## the reaction CH3C(CH)N* + O* → CH2C(CH)N* + OH* on Mo(111)
rev-vdW-DF2 results
C–H distance in the transition state, breaking bond: 1.47 Å
d(H–O) at the transition state for the incipient bond: 1.19 Å
rigid-slab imaginary frequency at the first-order saddle point, given as a positive number: 1233 1/cm
net charge on the adsorbate at the saddle point (Bader partitioning): -2.44 e
ZPE(TS) − ZPE(reactant state): -0.13 eV